compound & space group & case & theory & result \\
\hline
monoclinic GaYO$_{3}$(001) & C2/c, no. 15 & top layer O, then O and O & r2SCAN meta-GGA & O surface-atom displacement along the outward normal, referenced to the slab center -0.37 Å \\
monoclinic UCd$_{2}$O$_{5}$(100) & C2/c, no. 15 & top layer O, then Cd & r2SCAN meta-GGA & O surface-atom displacement along the outward normal, referenced to the slab center -0.07 Å \\
monoclinic C$_{2}$H$_{4}$O$_{6}$P$_{2}$Sn$_{2}$(010) & P2$_{1}$/c, no. 14 & top layer O, then O and Sn & r2SCAN+rVV10 & O surface-atom displacement along the outward normal, referenced to the slab center 0.56 Å \\
hexagonal Laves phase Al$_{2}$Zr(10$\bar{1}$1) & - & top layer half a layer of Al, then 2 Al & r2SCAN meta-GGA & Al surface-atom displacement along the outward normal, referenced to the slab center -0.24 Å \\
monoclinic Fe$_{4}$O$_{9}$P$_{2}$(001) & P2$_{1}$/c, no. 14 & top layer O, then half a layer of Fe$_{2}$O$_{6}$ and FeP & r2SCAN+U & O surface-atom displacement along the outward normal, referenced to the slab center 0.00 Å \\
Ho2FeC4 & Ibam & (110) surface, ending in Ho over C & r2SCAN meta-GGA & Ho surface-atom displacement along the outward normal, referenced to the slab center -0.24 Å \\
zinc-blende GaAs & F-43m & (100) surface, ending in half a plane of Ga over As & r2SCAN meta-GGA & Ga surface-atom displacement along the outward normal, referenced to the slab center -1.14 Å \\
tetragonal Ag$_{2}$YSi$_{2}$(101) & I4/mmm, no. 139 & top layer half a layer of Y, then Ag & r2SCAN meta-GGA & Y surface-atom displacement along the outward normal, referenced to the slab center -0.44 Å \\
triclinic C$_{4}$H$_{8}$Li$_{2}$O$_{8}$(012) & P$\bar{1}$, no. 2 & top layer CHO$_{2}$, then LiC$_{2}$H$_{3}$O & r2SCAN+rVV10 & C surface-atom displacement along the outward normal, referenced to the slab center -0.73 Å; H surface-atom displacement along the outward normal, referenced to the slab center -0.51 Å \\
orthorhombic ZnPtEr(100) & Pnma, no. 62 & top layer Er, then Zn & r2SCAN meta-GGA & Er surface-atom displacement along the outward normal, referenced to the slab center -0.20 Å \\
monoclinic NaGe$_{6}$As$_{6}$(20$\bar{1}$) & C2/m, no. 12 & top layer As, then Ge & r2SCAN meta-GGA & As surface-atom displacement along the outward normal, referenced to the slab center -0.01 Å \\
K2CdPb & Cmcm & (001) surface, ending in half a plane of Cd over K2Pb & r2SCAN meta-GGA & Cd surface-atom displacement along the outward normal, referenced to the slab center -0.43 Å \\
Sr3BiP & Pnma & (010) surface, ending in half a plane of SrBi over Sr & r2SCAN+rVV10 & Sr surface-atom displacement along the outward normal, referenced to the slab center 0.01 Å; Bi surface-atom displacement along the outward normal, referenced to the slab center -0.25 Å \\
brannerite-type MnV2O6 & C2/m & (10-1) surface, ending in O over O and VO & r2SCAN+U & O surface-atom displacement along the outward normal, referenced to the slab center -0.13 Å \\
monoclinic ZnCuY(010) & C2/m, no. 12 & top layer ZnCuY, then ZnCuY & r2SCAN meta-GGA & Y surface-atom displacement along the outward normal, referenced to the slab center -0.11 Å; Zn surface-atom displacement along the outward normal, referenced to the slab center -0.02 Å; Cu surface-atom displacement along the outward normal, referenced to the slab center -0.10 Å \\
calcium ferrite-type Al$_{2}$MgO$_{4}$(100) & - & top layer O, then Al & r2SCAN meta-GGA & O surface-atom displacement along the outward normal, referenced to the slab center 0.10 Å \\